Task: estimate the r²SCAN+rVV10 result for In5Ga2Bi2 in Cmce, #64.
Answer: In 5s partial density of states at the Fermi level per eV per In atom 0.14, In 5p partial density of states at the Fermi level per eV per In atom 0.27, Ga 4s partial density of states at the Fermi level per eV per Ga atom 0.088, Ga 4p partial density of states at the Fermi level per eV per Ga atom 0.33, Bi 6s partial density of states at the Fermi level per eV per Bi atom 0.033 and Bi 6p partial density of states at the Fermi level per eV per Bi atom 0.55

Task: estimate the r²SCAN result for Sc6PdAl5 in Cmmm.
Answer: Sc 3d partial density of states at the Fermi level per eV per Sc atom 0.79, Pd 4d partial density of states at the Fermi level per eV per Pd atom 0.74 and Al 3p partial density of states at the Fermi level per eV per Al atom 0.24

Task: estimate the r²SCAN result for Cr in Im-3m.
Answer: Cr 3d partial density of states at the Fermi level per eV per Cr atom 0.071

Q: What does r²SCAN give for V3Mn4Co in P4/mmm, #123?
A: The V 3d partial density of states at the Fermi level per eV per V atom is 0.60, the Mn 3d partial density of states at the Fermi level per eV per Mn atom is 0.24 and the Co 3d partial density of states at the Fermi level per eV per Co atom is 0.48.

Task: estimate the r²SCAN result for SrLaMg6 in Amm2, #38.
Answer: Sr 4d partial density of states at the Fermi level per eV per Sr atom 1.87, La 5d partial density of states at the Fermi level per eV per La atom 2.33 and La 4f partial density of states at the Fermi level per eV per La atom 0.12

Task: estimate the r²SCAN result for NiRh6Ir in C2/m.
Answer: Ni 3d partial density of states at the Fermi level per eV per Ni atom 1.30, Rh 4d partial density of states at the Fermi level per eV per Rh atom 1.08 and Ir 5d partial density of states at the Fermi level per eV per Ir atom 0.99

Q: What does r²SCAN give for Mg2NiIrAs2 in Ibam, #72?
A: The Ni 3d partial density of states at the Fermi level per eV per Ni atom is 0.57, the Ir 5d partial density of states at the Fermi level per eV per Ir atom is 0.47, the As 4s partial density of states at the Fermi level per eV per As atom is 0.028 and the As 4p partial density of states at the Fermi level per eV per As atom is 0.39.

Task: estimate the r²SCAN result for BaCo2Al5 in Immm, #71.
Answer: Ba 5d partial density of states at the Fermi level per eV per Ba atom 0.43, Co 3d partial density of states at the Fermi level per eV per Co atom 0.83 and Al 3p partial density of states at the Fermi level per eV per Al atom 0.27

Q: What does r²SCAN give for Zr2AuAl in I4/mmm, #139?
A: The Zr 4d partial density of states at the Fermi level per eV per Zr atom is 1.37, the Au 5d partial density of states at the Fermi level per eV per Au atom is 0.17 and the Al 3p partial density of states at the Fermi level per eV per Al atom is 0.32.

Q: What does r²SCAN give for Cu6Ga6Sn in Immm, #71?
A: The Cu 3d partial density of states at the Fermi level per eV per Cu atom is 0.10, the Ga 4s partial density of states at the Fermi level per eV per Ga atom is 0.093, the Ga 4p partial density of states at the Fermi level per eV per Ga atom is 0.33, the Sn 5s partial density of states at the Fermi level per eV per Sn atom is 0.091 and the Sn 5p partial density of states at the Fermi level per eV per Sn atom is 0.16.

Task: estimate the r²SCAN result for URuGa in P-62m.
Answer: U 6d partial density of states at the Fermi level per eV per U atom 0.54, U 5f partial density of states at the Fermi level per eV per U atom 1.35, Ru 4d partial density of states at the Fermi level per eV per Ru atom 0.41, Ga 4s partial density of states at the Fermi level per eV per Ga atom 0.040 and Ga 4p partial density of states at the Fermi level per eV per Ga atom 0.36

Q: What does r²SCAN give for Sc4MoAl3 in I4/mmm, #139?
A: The Sc 3d partial density of states at the Fermi level per eV per Sc atom is 0.43, the Mo 4d partial density of states at the Fermi level per eV per Mo atom is 0.47 and the Al 3p partial density of states at the Fermi level per eV per Al atom is 0.20.